[r2SCAN] La2Zn4Ga3Ge [P-4m2]: elastic constant (C44) = 31.6 GPa
[HSE06] monoclinic Cs6I5 [No. 12]: theoretical least direct gap = 0.74 eV, theoretical band gap with spin-orbit coupling = 0.58 eV
[r2SCAN+SOC] K4UO5 [P-1] (remark: The holes are so heavy that they may hop rather than move in bands, which the calculation assumes): undoped conductivity over relaxation time (best conducting, 900 K) = 5.3e-06 ×10¹⁸ per Ω m s, undoped conductivity over relaxation time (second, 900 K) = 1.8e-06 ×10¹⁸ per Ω m s, undoped conductivity over relaxation time (third, 900 K) = 1.1e-06 ×10¹⁸ per Ω m s
[r2SCAN+rVV10] triclinic TeS [No. 1], 300 K: frequency below which heat is carried (50%) = 31 cm-1, frequency below which heat is carried (90%) = 66 cm-1
[r2SCAN with HSE06 band edges] triclinic Ta2Li8O9 [No. 2], Ta on the Li site, Wyckoff site 2i, x = 0.29, y = 0.63, z = 0.05 (remark: further charges may be stable): zero phonon line (hole capture at charge +2) = 3.70 eV, relaxation energy (hole capture at charge +2) = 1.14 eV, mean phonon energy (hole capture at charge +2) = 71 meV, lower bound on the Huang Rhys factor (hole capture at charge +2) = 16.0, classical barrier to nonradiative capture (hole capture at charge +2) = 1.43 eV, emission peak if radiative (hole capture at charge +2) = 2.56 eV
[HSE06+SOC] 21H-SiC [No. 156], n-type conduction: highest power factor over relaxation time (with a coefficient of at least 100 microvolt per K, 300 K) = 3.7 ×10¹⁰ W/(m K² s), highest power factor over relaxation time (with a coefficient of at least 100 microvolt per K, 600 K) = 7.3 ×10¹⁰ W/(m K² s), highest power factor over relaxation time (with a coefficient of at least 100 microvolt per K, 900 K) = 26 ×10¹⁰ W/(m K² s)
[HSE06] orthorhombic Cu2SiSeS2 [No. 44], Al-for-Si substitution: transition level above valence band (0/-1) = 0.06 eV, transition level below conduction band (0/-1) = 1.21 eV
[r2SCAN+rVV10] Ni2Ge(100) [Pnma]/SiO2(110) [I-42d] interface (remark: this method failed a lab check: work of separation): work of separation = 0.30 J/m²
[r2SCAN+U] Sr2CrUO6 [P21/c]: net moment = 0.00 μB/atom
[r2SCAN] Ba4Bi3FeO12 [Im-3m]: Curie temperature = 282 K, spin wave stiffness = 480 meV Å², exchange stiffness = 2.5 pJ/m
[r2SCAN] cubic AuAsF6 [No. 206], Mössbauer signal from 197Au nuclei: quadrupole splitting (Au) = 1.01 mm/s, field gradient Vzz (Au) = 9.49 ×10²¹ V/m², field gradient's asymmetry (Au) = 0.00
[r2SCAN] NbCoIr [P63/mmc], 193Ir Mössbauer spectrum: quadrupole splitting (Ir) = -2.07 mm/s, field gradient Vzz (Ir) = -13.4 ×10²¹ V/m², field gradient's asymmetry (Ir) = 0.00